Simulation summary

Formula	Case	Method	Remark	Distance of closest approach (at 1000 eV) [Å]	Distance of closest approach (at 3000 eV) [Å]
an isolated pair of neutral Pd and Sn atoms	lowest electronic state found, head-on collision, by centre-of-mass energy	scalar-relativistic LDA	not checked against measurements	0.710	0.514